compound & space group & system & theory & remark & ionization energy [eV] \\
\hline
Li2CaMg2HfN4 & No. 164 & (01-12) face & r2SCAN+rVV10 & - & 2.87 \\
RbLaO2 & No. 166 & (10-14) face & r²SCAN & - & 3.48 \\
beryllium aluminate (BeAl2O4) & No. 227 & (100) face & r²SCAN & - & 6.48 \\
PbSm2ZrO7 & Imma & (100) surface & r²SCAN & 4f levels left out & 5.75 \\
MoSi2N4 & No. 194 & (0001) face & r²SCAN & - & 5.36 \\
Al5P3Te3 & No. 9 & (010) face & r²SCAN & - & 4.87 \\
cesium uranate (Cs2UO4) & No. 139 & (001) face & r2SCAN+rVV10 & - & 3.40 \\
BaGeP2 & No. 122 & (110) face & r2SCAN+rVV10 & - & 4.01 \\